{"formula": "layered perovskite Sr2RuO4", "sg": "I4/mmm", "case": "(100) surface, 3.8 Å film", "xc": "HISS+SOC", "remark": "doubtful", "calculated lowest direct bandgap [eV]": 2.498}